clean Si(001)-2x1, rebonded SB-stepped, reaction SnH4(g) → SnH3* + H* (dissociative adsorption) at two neighbouring rebonded atoms at a step's foot (bare Si and bare Si), 4.73 nm² cell; r2SCAN+rVV10 (remark: not checked against measurements; a structure isn't fully relaxed; the steps were kept buckled, though a level form with spins is lower in some methods); reaction energy with the separated reactants as the zero of energy, to the product: -2.75 eV
elementary step Mo(NH)F3* → Mo(NH)F2* + F* on β-Mo2N(001) (Mo/N termination); r2SCAN+rVV10//rev-vdW-DF2 (remark: the same calculation in rev-vdW-DF2 missed its lab check); activation energy from the adsorbed reactant: 1.12 eV